{"formula": "YSc2Ni3 intermetallic", "sg": "P4/mmm", "case": "lattice fixed to that of YSc2Pd3", "xc": "DFT-r2SCAN", "density of states within about 0.2 eV of the Fermi level [states/eV per atom]": 0.735, "Drude plasma energy (mean over directions) [eV]": 5.280, "Drude plasma energy (in the basal plane) [eV]": 5.455, "Drude plasma energy (along c) [eV]": 4.911, "resistivity times mean free path, ρλ (mean over directions) [10⁻¹⁶ Ω m²]": 9.323, "resistivity times mean free path, ρλ (in the basal plane) [10⁻¹⁶ Ω m²]": 9.120}
{"formula": "CdZn4O2Te3", "sg": "R3m", "xc": "DFT-HSE06", "density of states within about 0.2 eV of the Fermi level [states/eV per atom]": 0.057}
{"formula": "Y2Ni2GeSi", "sg": "P-6m2", "case": "on the lattice of La2Ni2GeSi", "xc": "DFT-PBEsol", "density of states within about 0.2 eV of the Fermi level [states/eV per atom]": 0.932}
{"formula": "ordered BaMg0.5Cd1.5Ge2", "sg": "C222", "case": "(001) biaxial strain, ε = +1%", "xc": "DFT-HSE06", "remark": "doubtful", "density of states within about 0.2 eV of the Fermi level [states/eV per atom]": 0.254}
{"formula": "ordered PbGe0.6Si0.4", "sg": "R3m", "xc": "r2SCAN+rVV10", "density of states within about 0.2 eV of the Fermi level [states/eV per atom]": 0.379}
{"formula": "ordered CdSn0.5Si0.5Bi2", "sg": "I-4", "xc": "vdW-DF-C09", "density of states within about 0.2 eV of the Fermi level [states/eV per atom]": 0.084}
{"formula": "tin carbide (Sn2C)", "sg": "I-4m2", "xc": "DFT-HSE06", "density of states within about 0.2 eV of the Fermi level [states/eV per atom]": 0.271}
{"formula": "ZrNbN2", "sg": "Pmma", "xc": "DFT-HSE06", "density of states within about 0.2 eV of the Fermi level [states/eV per atom]": 0.322}